Relaxed structures from a DFT study of these cases:
- Mg in place of one Al atom in the top plane of the Al-terminated NiAl(100) surface
- Mg in place of one Al atom 2.9 Å below the Al-terminated NiAl(100) surface
- Mg in place of one Al atom 5.7 Å below the Al-terminated NiAl(100) surface

They can include metastable forms, forms that only their symmetry keeps from distorting, and reference structures, such as a clean host or a free molecule. Many lattices were held, and may come from another functional. Learned potentials proposed many of the starting structures, and made any amorphous part.

A slab (39 Al, 1 Mg and 32 Ni atoms), relaxed in rev-vdW-DF2 with the first 24 atoms held:
72
Lattice="8.1419 0 0 0 8.1419 0 0 0 25" pbc="T T F"
Al 2.035 0 5.5
Al 6.106 0 5.5
Al 0 2.035 5.5
Al 4.071 2.035 5.5
Al 2.035 4.071 5.5
Al 6.106 4.071 5.5
Al 0 6.106 5.5
Al 4.071 6.106 5.5
Ni 0 0 6.939
Ni 4.071 0 6.939
Ni 2.035 2.035 6.939
Ni 6.106 2.035 6.939
Ni 0 4.071 6.939
Ni 4.071 4.071 6.939
Ni 2.035 6.106 6.939
Ni 6.106 6.106 6.939
Al 2.035 0 8.379
Al 6.106 0 8.379
Al 0 2.035 8.379
Al 4.071 2.035 8.379
Al 2.035 4.071 8.379
Al 6.106 4.071 8.379
Al 0 6.106 8.379
Al 4.071 6.106 8.379
Ni 2.034 2.036 9.839
Ni 6.107 2.035 9.839
Ni 0 4.072 9.832
Ni 4.071 4.072 9.839
Ni 2.035 6.107 9.832
Ni 6.107 6.106 9.832
Ni 0 8.141 9.832
Ni 4.071 8.141 9.839
Al 0 2.036 11.256
Al 4.071 2.036 11.257
Al 2.034 4.073 11.256
Al 6.108 4.073 11.256
Al 0 6.106 11.256
Al 4.071 6.107 11.256
Al 2.034 8.14 11.256
Al 6.108 8.14 11.256
Ni 2.029 2.036 12.676
Ni 6.113 2.036 12.676
Ni 0 4.081 12.676
Ni 4.071 4.078 12.676
Ni 2.026 6.107 12.676
Ni 6.116 6.106 12.676
Ni 0 8.132 12.676
Ni 4.071 8.136 12.676
Al 0 2.036 14.126
Al 4.071 2.036 14.104
Al 2.021 4.086 14.126
Al 6.121 4.086 14.126
Al 4.071 6.107 14.126
Al 2.021 8.127 14.126
Al 6.12 8.127 14.126
Al 0 6.106 14.18
Ni 4.07 0 15.56
Ni 2.034 2.036 15.56
Ni 6.106 2.035 15.56
Ni 4.071 4.072 15.56
Ni 0 0 15.658
Ni 0 4.071 15.659
Ni 2.036 6.107 15.659
Ni 6.106 6.106 15.658
Al 2.08 0.045 16.965
Al 6.061 0.045 16.965
Al -0.001 2.035 16.965
Al 4.07 2.035 16.958
Al 2.08 4.026 16.965
Al 6.061 4.026 16.965
Al 4.071 6.107 16.965
Mg 0 6.107 17.313

A slab (39 Al, 1 Mg and 32 Ni atoms), relaxed in rev-vdW-DF2 with the first 24 atoms held:
72
Lattice="8.1419 0 0 0 8.1419 0 0 0 25" pbc="T T F"
Al 2.035 0 5.5
Al 6.106 0 5.5
Al 0 2.035 5.5
Al 4.071 2.035 5.5
Al 2.035 4.071 5.5
Al 6.106 4.071 5.5
Al 0 6.106 5.5
Al 4.071 6.106 5.5
Ni 0 0 6.939
Ni 4.071 0 6.939
Ni 2.035 2.035 6.939
Ni 6.106 2.035 6.939
Ni 0 4.071 6.939
Ni 4.071 4.071 6.939
Ni 2.035 6.106 6.939
Ni 6.106 6.106 6.939
Al 2.035 0 8.379
Al 6.106 0 8.379
Al 0 2.035 8.379
Al 4.071 2.035 8.379
Al 2.035 4.071 8.379
Al 6.106 4.071 8.379
Al 0 6.106 8.379
Al 4.071 6.106 8.379
Ni 0 0.001 9.832
Ni 2.034 2.035 9.832
Ni 6.108 2.035 9.832
Ni 0 4.07 9.832
Ni 4.071 4.077 9.837
Ni 2.042 6.106 9.837
Ni 6.1 6.106 9.837
Ni 4.071 8.136 9.837
Al 4.071 2.036 11.242
Al 0 6.106 11.242
Al 2.036 0 11.261
Al 6.106 0 11.261
Al 0 2.035 11.273
Al 2.036 4.071 11.261
Al 6.106 4.071 11.261
Al 4.071 6.106 11.269
Ni 0 4.122 12.65
Ni 4.071 0.004 12.691
Ni 2.087 2.035 12.65
Ni 6.056 2.035 12.65
Ni 4.071 4.067 12.691
Ni 2.032 6.106 12.691
Ni 6.11 6.106 12.691
Ni 0 8.09 12.65
Al 2.023 0.013 14.148
Al 6.119 0.013 14.148
Al 2.023 4.058 14.148
Al 6.12 4.058 14.148
Al 4.071 6.107 14.134
Mg 0.001 2.035 14.158
Al 4.072 2.036 14.153
Al 0 6.106 14.154
Ni 4.071 4.082 15.618
Ni 2.044 6.106 15.619
Ni 6.096 6.106 15.619
Ni 4.071 8.133 15.62
Ni 2.098 2.036 15.728
Ni 6.047 2.036 15.727
Ni 0 4.13 15.728
Ni 0 8.079 15.727
Al 0.001 2.034 16.972
Al 2.058 4.093 17.012
Al 6.085 4.093 17.012
Al 4.071 6.107 17.015
Al 2.057 8.12 17.012
Al 6.085 8.12 17.012
Al 4.073 2.037 17.051
Al 8.141 6.105 17.052

A slab (39 Al, 1 Mg and 32 Ni atoms), relaxed in rev-vdW-DF2 with the first 24 atoms held:
72
Lattice="8.1419 0 0 0 8.1419 0 0 0 25" pbc="T T F"
Al 2.035 0 5.5
Al 6.106 0 5.5
Al 0 2.035 5.5
Al 4.071 2.035 5.5
Al 2.035 4.071 5.5
Al 6.106 4.071 5.5
Al 0 6.106 5.5
Al 4.071 6.106 5.5
Ni 0 0 6.939
Ni 4.071 0 6.939
Ni 2.035 2.035 6.939
Ni 6.106 2.035 6.939
Ni 0 4.071 6.939
Ni 4.071 4.071 6.939
Ni 2.035 6.106 6.939
Ni 6.106 6.106 6.939
Al 2.035 0 8.379
Al 6.106 0 8.379
Al 0 2.035 8.379
Al 4.071 2.035 8.379
Al 2.035 4.071 8.379
Al 6.106 4.071 8.379
Al 0 6.106 8.379
Al 4.071 6.106 8.379
Ni 0.05 0 9.809
Ni 4.021 0 9.809
Ni 2.035 2.041 9.845
Ni 6.106 2.085 9.809
Ni 0.006 4.071 9.845
Ni 4.065 4.071 9.845
Ni 2.036 6.101 9.845
Ni 6.106 6.056 9.809
Al 2.036 0 11.274
Mg 6.106 0 11.274
Al 4.078 2.028 11.274
Al 8.135 2.028 11.274
Al 2.036 4.071 11.274
Al 6.107 4.071 11.274
Al 4.078 6.113 11.274
Al 8.135 6.113 11.274
Ni 0.054 0 12.741
Ni 4.017 0 12.741
Ni 2.035 2.04 12.703
Ni 6.106 2.089 12.741
Ni 0.005 4.071 12.703
Ni 4.067 4.071 12.703
Ni 2.036 6.102 12.703
Ni 6.107 6.052 12.741
Al 6.106 8.14 14.147
Al 2.036 0 14.177
Al 0.003 2.038 14.161
Al 4.067 2.039 14.161
Al 2.036 4.071 14.16
Al 6.107 4.07 14.177
Al 0.004 6.103 14.161
Al 4.068 6.103 14.161
Ni 4.07 0 15.651
Ni 2.035 2.042 15.668
Ni 6.106 2.034 15.651
Ni 0.005 4.07 15.667
Ni 4.068 4.071 15.667
Ni 2.036 6.104 15.667
Ni 6.107 6.103 15.652
Ni 0 8.141 15.651
Al 2.035 0.002 17.023
Al 4.076 2.031 17.021
Al 8.137 2.03 17.021
Al 2.036 4.073 17.026
Al 6.107 4.068 17.023
Al 4.076 6.111 17.021
Al 8.138 6.11 17.02
Al 6.106 8.14 17.013
